PET-MAD-S 1.6 (machine-learned potential) predicts that the (0001) surface of 4H-Ge [P63/mmc] (slab thickness 13.3 Å, H-passivated) has a surface energy referenced to the bulk and molecular H2 of 0.345 J m⁻².
DFT-LDA predicts that the (110) surface of 3C-SiC [F-43m] (9.3 Å film, hydrogen-capped) (remark: doubtful: it includes the strain energy of another functional's geometry) has a surface energy referenced to the bulk and molecular H2 of -0.189 J m⁻².
DFT (PBEsol) gives the (10-10) surface of rhombohedral SiGe [R-3m] (slab thickness 5.7 Å, H-passivated) a surface energy referenced to the bulk and molecular H2 of 0.348 J m⁻².
DFT (PBE) gives the (001) surface of diamond cubic Si [Fd-3m] (9.5 Å film, hydrogen-capped) a surface energy referenced to the bulk and molecular H2 of 0.475 J m⁻².